BaCdIn (C2/m) was studied in DFT-PBEsol, where its formation energy from the elements equals -0.44 eV atom⁻¹.